First-principles data

WC [P-6m2, no. 187], Ga<sub>i</sub> diffusion by DFT (r2SCAN) => Bader charge on Ga in the most stable configuration 0.32 e, m_Ga, lowest-energy state 0 μB, relaxation volume Ω<sub>rel</sub> of the lowest-energy state 15.7 Å³, nearest gallium-carbon separation in the lowest-energy state 1.86 Å, nearest gallium-tungsten separation in the lowest-energy state 2.35 Å
wurtzite GaN, silver atom occupying a gallium lattice site, charge -2, atom: Ga with 4 N at 1.86 to 1.97 Å, 3.2 Å from the defect by DFT (r2SCAN) => ground-state Bader charge of Ga 1.62 e, Δq<sub>Bader</sub>(Ga) relative to the pristine bulk 0.01 e
pristine GaAs(110), surface Ga atom (bonded to 3 As, and to N of the adsorbate; 0.1 Å below the adsorbate-free surface's top heavy atom; one of 2 alike) beside the adsorbed product of the step Ti(NMe2)4 → Ti(NMe2)3* + NMe2*, at a coverage of 0.74/nm² by r2SCAN on r2SCAN+rVV10 geometries (remark: the product may have lower forms) => ground-state Bader charge of Ga 1.02 e, Bader charge on core-ionised Ga, counting the hole's positive charge 1.02 e, full span of initial-state Ga 2p3/2 XPS shifts within the set of like atoms (highest − lowest) 0.33 eV
zinc-blende GaP [F-43m], N on P's site next to Te on P's site, charge +1 by DFT (r2SCAN) => q<sub>Bader</sub>(Ga) for one atom 4.9 Å from the defect center 0.80 e, P Bader charge (mean of 4 atoms, 5.0 Å from defect centre) -0.81 e, q<sub>Bader</sub>(P) for one atom 5.7 Å from the defect center -0.80 e
Nb<sub>2</sub>N [P-31m, no. 162], gallium atom occupying a niobium lattice site by DFT (r2SCAN) => Bader charge on Ga 0.10 e, Ga magnetic moment 0 μB, defect relaxation volume -0.3 Å³, closest Ga-N contact 2.27 Å, closest Ga-Nb contact 2.86 Å
(010) β-Ga<sub>2</sub>O<sub>3</sub> hydroxylated to 5.8 bridging and 5.8 terminal OH/nm², Ga atom (in C4H10Ga; bonded to 2 C, and to 2 O of the surface) of the adsorbed product of the step O-H* + GaEt3 → O-GaEt2* + C2H6, at a coverage of 0.73/nm² by r2SCAN on r2SCAN+rVV10 geometries (remark: the product may have lower forms) => ground-state Bader charge of Ga 1.48 e, Bader charge on core-ionised Ga, counting the hole's positive charge 1.78 e, increase in the adsorbate's Bader electron population with the core hole (an overestimate of the charge transfer) 0.26